First-principles data

Task: estimate the DFT (r2SCAN) result for V₃CrMgS₈ in No. 160.
Answer: ΔEf -1.1 eV per atom

Q: What does DFT (r2SCAN) give for Co₁₂Gd₂P₇ in No. 174?
A: The ΔEf is -0.7 eV per atom.

Q: What does r2SCAN+U give for NpRb₃Br₆ in No. 14?
A: The ΔEf is -2.0 eV per atom.

Task: estimate the r2SCAN+rVV10 result for Tl₂Rb₃CsBr₆ in No. 12.
Answer: ΔEf -1.6 eV per atom